Task: estimate the HSE06 hybrid DFT result for CaZnPbAs$_2$ [R$\bar{3}$m].
Answer: calculated E$_{gap}$ 0.39 eV